Computed values

Crystal, Symmetry, Functional, Remark, Highest optical phonon frequency at Γ [cm-1]
SbSI, P3m1, r2SCAN+rVV10, without LO-TO splitting, 254